Computed values

Within BEEF-vdW, As4Se3SBr4 (Cm, No. 8) is found to have a formation energy from the elements of -0.37 eV/atom.

Neutral antisite In on the W sublattice in WInO4 (Cmmm, No. 65) (relative to the pure elements, supercell of 24 atoms) was studied in PET-MAD-S 1.6 (machine-learned potential), where its formation energy E_f equals 0.32 eV.

SrPtZn (P-62m, No. 189) was studied in PBEsol, where its V/N equals 21.2 Å3/atom.

Within BEEF-vdW, S at the O position in Ba2YbNbO6 (barium ytterbium niobate) (Fm-3m, No. 225) (substitution level 1/18) (remark: doubtful: it includes the strain energy of another functional's geometry) is found to have a substitution energy E_sub of 3.47 eV.

SrAuP (11-20) (P-6m2, No. 187) (d_slab = 6.4 Å) was studied in r2SCAN, where its surface energy σ equals 0.87 J/m².

The (010) surface of CdSbO2Cl (P21/m) (12.0 Å film) was studied in rev-vdW-DF2 (remark: doubtful: it includes the strain energy of another functional's geometry), where its surface energy σ equals 0.59 J/m².

Within mBEEF, CaIn2PbBr6 (R3, No. 146) is found to have an electron effective mass m* of 1.24 mₑ.

Within HSE06, Pt5Se6Te4 (P-1) is found to have an electronic DOS in a window of about ±0.4 eV centered on the Fermi energy of 0.243 states/eV per atom.

Within r2SCAN, KAuTe2 (P4/mbm, No. 127) is found to have a V/N of 34.1 Å3/atom.

Within r2SCAN+rVV10, Pb substituting for Mn in CsMnTe2 (P-1) (1 in 8) (remark: doubtful: the moment doesn't fit the electron count, so bands are partly filled on this k-mesh) is found to have a M_tot per cell of 4.333 Bohr magnetons and a maximum local spin moment of 4.173 Bohr magnetons.

Within rev-vdW-DF2, a neutral Pt-site vacancy in NbPtS3Se (Pm, No. 6) (24 atoms per supercell) is found to have an electronic DOS in a window of about ±0.4 eV centered on the Fermi energy of 0.185 states/eV per atom.

Within HSE06, neutral antisite Y on the Mg sublattice (4-fold site) in Mg4YCu2 (R-3m, No. 166) (28 atoms per supercell) is found to have an electronic DOS in a window of about ±0.4 eV centered on the Fermi energy of 0.391 states/eV per atom.

SrBeSbH (11-20) (P3m1, No. 156) (d_slab = 8.4 Å) was studied in MS-PBEl (remark: doubtful: it includes the strain energy of another functional's geometry), where its surface energy σ equals 0.66 J/m².

V4CoRh5Pt2 (C2/m) was studied in PBEsol (remark: doubtful: it relaxed to a cell whose proportions differ from the given one's by over 8%), where its electronic DOS in a window of about ±0.4 eV centered on the Fermi energy equals 0.986 states/eV per atom and its mixing enthalpy with respect to Cmmm V2Rh3Pt and Cmmm V2Co3Pt equals 5.928 meV/atom.

Within PET-MAD-S 1.6 (machine-learned potential), Zr3Ag5 (P4/mmm, No. 123) (remark: doubtful: it relaxed to a cell whose proportions differ from the given one's by over 8%) is found to have a stiffness matrix element C11 of 100.1 GPa, a stiffness matrix element C12 of 102.4 GPa, a stiffness matrix element C13 of 78.35 GPa, a stiffness matrix element C33 of 121.0 GPa and a stiffness matrix element C44 of 53.20 GPa.

Within r2SCAN+D3(BJ)-ATM, VAgAl2 (110) (P4/mmm, No. 123) (d_slab = 3.9 Å) is found to have a calculated bandgap of 0.00 eV.

Within PBEsol, TaMo5Pt10 (Immm, No. 71) is found to have a bulk modulus B0 of 288 GPa.

ordered Cd0.2Hg0.4Zn0.4Te (R3m, No. 160) was studied in PBEsol, where its bulk modulus B0 equals 44 GPa.

Within r2SCAN, Ru substituting for Fe (site 2 of 3) in Fe7Ni (P4/mmm) (1 in 28) is found to have an electronic DOS in a window of about ±0.4 eV centered on the Fermi energy of 0.883 states/eV per atom, an electron spin polarization in an energy window around EF of -54.44 %, a M_tot per cell of 73.65 Bohr magnetons and a maximum local spin moment of 2.655 Bohr magnetons.

A 2D sheet of Hf2PSe2 (R-3m, No. 166) (3L) was studied in HSE06+D3(BJ), where its electronic DOS in a window of about ±0.2 eV centered on the Fermi energy equals 0.244 states/eV per atom.

CuGaSTe (Cc, No. 9) was studied in r2SCAN, where its orientationally averaged effective hole mass (harmonic average) equals 0.285 mₑ.

HfZrPtS6 (P3m1, No. 156) was studied in HSE06+D3(BJ), where its calculated maximum gap around the Fermi energy equals 1.252 eV and its calculated E_LUMO − E_HOMO equals 1.252 eV.

Within HISS, ZrMoSi (Pnma, No. 62) is found to have a calculated bandgap of 0.00 eV.

Within vdW-DF2, Y2RuF2 (I4/mmm, No. 139) is found to have an electronic DOS in a window of about ±0.2 eV centered on the Fermi energy of 0.217 states/eV per atom.

Within SG4, PdAu2Al6 (Immm, No. 71) is found to have an electronic DOS in a window of about ±0.2 eV centered on the Fermi energy of 0.322 states/eV per atom.

The (11-20) surface of Ti2NbMoC4 (R-3m) (7.7 Å film) was studied in r2SCAN, where its vacuum work function equals 3.83 eV.

Ga2SnBi2 (101) (I4/mmm, No. 139) (d_slab = 11.2 Å) was studied in HSE06 (remark: doubtful: it includes the strain energy of another functional's geometry), where its surface energy σ equals 0.34 J/m².

ordered Sc4Al0.5In0.5BiN2 (Imm2, No. 44) was studied in PET-OMAD-S (machine-learned potential), where its GH equals 61.12 GPa, its aggregate Young's modulus Y (VRH) equals 153.5 GPa, its largest normal-mode wavenumber at the simulation cell's Brillouin-zone center equals 476.0 cm⁻¹, its mixing enthalpy with respect to P-6m2 Sc4InBiN2 and P-6m2 Sc4AlBiN2 equals 1.215 meV/atom, its VRH Poisson's ratio equals 0.256 and its polycrystalline longitudinal elastic wave velocity vl equals 5.550 km/s.

Within HSE06, a neutral Ca-on-Au antisite (5-fold site) in Ca2Au3InGa4 (P-4m2) (30-atom cell) is found to have an electronic DOS in a window of about ±0.4 eV centered on the Fermi energy of 0.332 states/eV per atom.

Within revM11, P substituting for S (next to 4 Zn) in HgZn2S2Se (R3m) (1 in 8) is found to have a calculated E_LUMO − E_HOMO of 0.000 eV.

Within r2SCAN, a neutral As vacancy in a sheet of SrGe2As2 (35-atom cell) is found to have a calculated E_LUMO − E_HOMO of 0.000 eV.

Sb at the As position in Ga4N2PAs (Amm2, No. 38) (substitution level 1/6) was studied in PBEsol, where its calculated E_LUMO − E_HOMO equals 0.000 eV.